DFT results

r2SCAN+D3(BJ) predicts that Br substituting for S in 2H-MoS2 (space group P63/mmc) (1 in 16) has an a-axis length of 3.180 Å, a c of 12.42 Å, an average of the 3 shortest interatomic distances from the doping site of 2.643 Å and a relative change in volume per atom of 1.383 %.
r²SCAN predicts that SrB2PtO6 (space group R-3) has an a-axis length of 4.860 Å and a c of 16.91 Å.
r²SCAN predicts that a B substitutional on Si (B_Si) (next to 3 Ge and 1 Si) in Sn3Ge5Si4 (space group Pm) (x_B = 6.25%) has an a-axis length of 7.060 Å, a b lattice parameter of 4.069 Å, a c of 10.10 Å, an average of the 4 shortest interatomic distances from the doping site of 2.176 Å and a relative change in volume per atom of -1.739 %.
r²SCAN gives a Sb substitutional on Sn (Sb_Sn) in Zr3Ti3Sn2Si (space group P-62m) (x_Sb = 16.7%) an a-axis length of 7.266 Å, a c of 3.894 Å, an average of the 9 shortest interatomic distances from the doping site of 2.941 Å and a relative change in volume per atom of -0.187 %.
GGA-PBEsol gives a (010)-oriented slab of Sc2NiAs (~9 Å thick, indexed on the ordered crystal's axes) an a-axis length of 3.821 Å, a b lattice parameter of 9.853 Å, a mean nearest-neighbour (NN) spacing of 2.536 Å and a thickness between the outermost atoms of 7.550 Å.
r²SCAN gives a Pb substitutional on Sb (Pb_Sb) in CsCaSbCl6 (space group P312) (x_Pb = 16.7%) an a-axis length of 7.095 Å, a c of 7.643 Å, an average of the 6 shortest interatomic distances from the doping site of 2.902 Å and a relative change in volume per atom of 0.244 %.
GGA-PBEsol gives Sn2Si3C2Ge3 (space group I-4m2) an a-axis length of 3.747 Å, a c of 26.45 Å, a density ρ of 5.040 g/cc, a mean nearest-neighbour (NN) spacing of 2.230 Å and a min. internuclear distance of 2.042 Å.
GGA-PBEsol predicts that a (100) film of YAuCuSi2 (about 10 Å thick) has an a-axis length of 4.033 Å, a b lattice parameter of 10.20 Å, a mean nearest-neighbour (NN) spacing of 2.503 Å and a thickness between the outermost atoms of 8.543 Å.
r²SCAN gives a Ga substitutional on Si (Ga_Si) (site 3 of 3) in Si7CGe6 (space group R3) (substitution level 1/14) an a-axis length of 10.02 Å, a c of 9.339 Å, an average of the 4 shortest interatomic distances from the doping site of 2.406 Å and a relative change in volume per atom of 0.439 %.
r²SCAN gives SrRh6GeAs3 (space group P-6m2) an a-axis length of 7.234 Å and a c of 3.830 Å.
r²SCAN predicts that a Ta substitutional on Nb (Ta_Nb) in NbRu2Ni (space group P4/mmm) (substitution level 1/8) has an a-axis length of 3.836 Å, a c of 3.723 Å, an average of the 12 shortest interatomic distances from the doping site of 2.683 Å and a relative change in volume per atom of 0.002 %.
r²SCAN gives an As substitutional on Sn (As_Sn) in GeSi2C2Sn (space group P6_3mc) (substitution level 1/8) an a-axis length of 3.491 Å, a c of 17.55 Å, an average of the 4 shortest interatomic distances from the doping site of 2.028 Å and a relative change in volume per atom of -0.876 %.